We ran a mean-field microkinetic model on RPBE//rev-vdW-DF2 (worse than guessing on published processes) on thermal rhodium ALD on Rh(100) with CpRh(η4-butadiene) pulsed first and H2O second (doses: 10 Pa for 2 s then 100 Pa for 10 s, with 5 s purges) (remark: this model missed its lab check; the precursor already loosens a ligand as it lands; the model has no sink for the precursor's carbon, so any that stays limits growth; saturation is unsure, as dense layers rebuild the surface; self-limited growth) and found that its net Rh growth per cycle (300 °C) is 0.56 atoms/nm² and its net Rh growth per cycle (400 °C) is 1.1 atoms/nm².